First-principles data

We ran DFT-r2SCAN on a neutral iridium vacancy defect (Vac(Ir)) in ZrTa2Ir2Ga2 [R-3m] (supercell of 28 atoms) and found that its mean outward relaxation of the nearest neighbours around the defect is -0.106 Å and its max. displacement of host atoms is 0.179 Å.

When a neutral copper antisite on the aluminum site (Cu(Al)) in Mo5CuAl2 [P-4m2] (supercell of 32 atoms) is calculated with DFT-r2SCAN, the mean outward relaxation of the nearest neighbours around the defect is -0.013 Å and the max. displacement of host atoms is 0.030 Å.

We ran DFT-r2SCAN on a neutral nickel vacancy defect (Vac(Ni)) (site 3 of 3) in PtNi5Al6 [P4/mmm] (supercell of 48 atoms) and found that its mean outward relaxation of the nearest neighbours around the defect is -0.051 Å and its max. displacement of host atoms is 0.134 Å.

We ran DFT-r2SCAN on a neutral gallium antisite on the antimony site (Ga(Sb)) (site 2 of 6) in ordered In0.125Ga0.875Sb [Pmm2] (supercell of 32 atoms) and found that its mean outward relaxation of the nearest neighbours around the defect is -0.162 Å and its max. displacement of host atoms is 0.221 Å.

When a neutral cadmium vacancy defect (Vac(Cd)) (site 1 of 4) in Cd2ZnS2Te [P3m1] (supercell of 36 atoms) is calculated with DFT-r2SCAN, the mean outward relaxation of the nearest neighbours around the defect is -0.108 Å and the max. displacement of host atoms is 0.291 Å.

We ran DFT-r2SCAN on a neutral cadmium antisite on the magnesium site (Cd(Mg)) in MgCdZn2O4 [R3m] (supercell of 32 atoms) and found that its mean outward relaxation of the nearest neighbours around the defect is 0.181 Å and its max. displacement of host atoms is 0.239 Å.

We ran DFT-r2SCAN on a neutral Rh vacancy in Sr3RhN3 [P63/m] (28-atom cell) and found that its mean outward relaxation of the nearest neighbours around the defect is 0.427 Å and its max. displacement of host atoms is 0.427 Å.

When a neutral oxygen vacancy defect (Vac(O)) in BaAlBO3F2 [P63/m] (supercell of 48 atoms) is calculated with DFT-r2SCAN, the mean outward relaxation of the nearest neighbours around the defect is -0.243 Å and the max. displacement of host atoms is 0.399 Å.

We ran DFT-r2SCAN on a neutral N vacancy (site 1 of 8) in Y4Sc3InN8 [R3m] (48-atom cell) and found that its mean outward relaxation of the nearest neighbours around the defect is 0.051 Å and its max. displacement of host atoms is 0.089 Å.

When a neutral fluorine vacancy defect (Vac(F)) in RbGeFBr2 [P21/m] (supercell of 40 atoms) is calculated with DFT-HSE06, the mean outward relaxation of the nearest neighbours around the defect is -0.275 Å and the max. displacement of host atoms is 0.275 Å.

When a neutral Sc-on-Al antisite in ScZnGaAl [Pmmm] (32-atom cell) is calculated with DFT-r2SCAN, the mean outward relaxation of the nearest neighbours around the defect is 0.054 Å and the max. displacement of host atoms is 0.112 Å.

When a neutral selenium antisite on the sulfur site (Se(S)) (site 4 of 4) in Hf2SnS4Se2 [P3m1] (supercell of 36 atoms) is calculated with r2SCAN+D3(BJ), the mean outward relaxation of the nearest neighbours around the defect is 0.030 Å and the max. displacement of host atoms is 0.036 Å.